rhombohedral Cd₄ZnO₅ (R3m) was studied in HSE06+SOC, where its intrinsic thermopower at 600 K equals -768 μV/K and its intrinsic thermopower at 900 K equals -508 μV/K.
Within HSE06+SOC, Ag3InGa2Se6 (I-4) is found to have an intrinsic thermopower at 600 K of -758 μV/K.
Within HSE06+SOC, orthorhombic SrLaCuTe₂S (Cmcm) is found to have a Seebeck coefficient along b at zero doping and T = 600 K of 6 μV/K.
monoclinic BaSrBi₂O₆ (P2₁) was studied in r2SCAN+SOC (remark: The undoped crystal's own electrons and holes change the coefficient by 10 μV/K or more up to 10¹⁸ per cm³ at 600 K and up to 10¹⁹ at 900 K, and the second set's often at heavier doping and lower temperature too. Those values, of which some even have their sign reversed, hang on the gap, and on giving electrons and holes the same relaxation time. r2SCAN usually makes a gap too narrow. HSE06 gives these bands a gap of 1.01 eV), where its intrinsic thermopower at 300 K equals -374 μV/K.
AgAl5Te8 (P-42m) was studied in r2SCAN+SOC (remark: The undoped crystal's own electrons and holes change the coefficient by 10 μV/K or more up to 10¹⁸ per cm³ at 900 K, and the second set's often at heavier doping and lower temperature too. Those values hang on the gap, and on giving electrons and holes the same relaxation time. r2SCAN usually makes a gap too narrow. HSE06 gives these bands a gap of 1.63 eV), where its Sa (undoped, 600 K) equals -92 μV/K and its Seebeck tensor component Scc at 600 K without doping equals -1190 μV/K.
orthorhombic BaYCuSeS₂ (Cmcm) was studied in r2SCAN+SOC, where its Sa (undoped, 600 K) equals -373 μV/K, its Seebeck coefficient along b at zero doping and T = 600 K equals -817 μV/K and its Seebeck tensor component Scc at 600 K without doping equals -16 μV/K.
Within HSE06+SOC, orthorhombic CaIrIn₄ (Pmma) is found to have a Sa (undoped, 900 K) of 6 μV/K, a Seebeck coefficient along b at zero doping and T = 600 K of 4 μV/K and a Seebeck coefficient along b at zero doping and T = 900 K of 6 μV/K.
SC16 gallium arsenide was studied in HSE06+SOC, where its intrinsic thermopower at 300 K equals -74 μV/K, its intrinsic thermopower at 600 K equals -71 μV/K and its intrinsic thermopower at 900 K equals -69 μV/K.